DFT results

- Ni$_2$GeSi (space group Pmc2$_1$), +1.2% biaxial strain parallel to (001): PBEsol DOS near E$_F$ (about ±0.2 eV) 0.293 states/eV per atom, average in-plane stress (σ$_{xx}$ + σ$_{yy}$)/2 (tensile > 0) 3.005 GPa
- ScB$_3$N$_4$ (space group P$\bar{4}$3m): GW (G0W0@PBE) theoretical minimum direct band gap 4.573 eV
- AuAlTe$_2$ (space group P$\bar{3}$m1): PBEsol atomic volume 23.8 Å^3/atom
- SnGeO$_4$ (space group Cmmm), -1.2% axial strain in the [010] direction: HSE06@PBE theoretical band-gap energy 2.87 eV
- Zr$_2$Ni$_2$In (space group P4/mbm): PBE E$_f$ -0.52 eV atom⁻¹
- CsGeI$_2$Br (space group Pmmm): PBEsol m$_h$* (harmonic average over directions) 0.300 m_e
- CsTlBr$_3$ (space group Fm$\bar{3}$m): vdW-DF2 atomic volume 44.3 Å^3/atom
- PbGeO$_2$ (space group Cm): GLLB-SC average electron effective mass 0.55 m_e
- Ba$_2$PbAs$_2$ (space group Cmc2$_1$): PBEsol theoretical minimum direct band gap 0.590 eV
- SrZrO$_2$Te (space group P4/mmm): PBEsol bulk modulus 93 GPa
- NaLaRu$_2$O$_6$ (space group Amm2): MACE-MPA-0 (machine-learned potential) E$_f$ -1.81 eV atom⁻¹
- SnTi2O6 (space group C2): SevenNet-l3i5+D3(BJ) (machine-learned potential) G$_H$ 6.58 GPa, Young's modulus E in the Hill approximation 15.78 GPa, Voigt-Reuss-Hill Poisson ratio ν$_{VRH}$ 0.200, longitudinal wave velocity of the polycrystalline aggregate 2.315 km/s, polycrystalline transverse sound velocity 1.418 km/s, Θ$_D$ (elastic) 179.5 K